1. HfZrO4 in Pc, H_i-Mg_Hf, net spin 0 μB at charge +1 and 1 μB at charge 0: DD-r2SCAN (remark: one charge is never the lowest (negative U); one vibration describes it poorly; the host also self-traps holes; such barriers missed their lab check, and real ones can be far lower) height of the crossing point above the initial-state minimum in the configuration coordinate diagram, hole capture at q = 0 0.47 eV
2. baddeleyite (ZrO2), Va_O-Ti_Zr, charge +1, spin 1/2, on the O site with 3 Zr at a mean 2.09 Å, about C1 symmetry, nucleus: Zr with 6 O at 2.00 to 2.25 Å, 3.59 Å from the atom with the most spin: DD-PBE0 on HSE06 geometries (remark: hardly checked against measurements for such a metal; the isotropic part lacks core polarization) b(⁹¹Zr) (axial hf coupling, A∥ = a + 2b) -1.03 MHz
3. interstitial N in the subsurface of Al/Ir-terminated IrAl(110), the most weakly bound atom of an adsorbed layer of 5.9 N atoms/nm² (3 per cell), with the others left on the surface, most stable site 2.15 to 4.3 Å deep: rev-vdW-DF2 (remark: the layer reconstructs the surface, and other reconstructions may be lower; a whole plane shifted sideways, so it may depend on the slab's size) ν_min(N) (lowest of 3 modes, fixed host) 331 cm⁻¹, vibrational wavenumber of N in the frozen host (intermediate mode of three) 384 cm⁻¹, highest of the three vibrational frequencies of N (host atoms fixed) 797 cm⁻¹
4. Si₂Ge-back-bonded Ge dangling bond near the interface of SiO2 with strain-free Si0.25Ge0.75(001), 0.9 Å into the Si0.25Ge0.75 from interface 1, total charge 0, reaction: Ge-H + H′2 → Ge-H′ + HH′: RPBE + transition-state theory with a kT/h prefactor (remark: one path at one site in one model; the products have a lower arrangement; the same calculation in HSE06 missed its lab check) log10(k_rev/s⁻¹) with zero-point energy correction at 125 °C -12.5, log10(k_rev/s⁻¹) with zero-point energy correction at 400 °C -1.9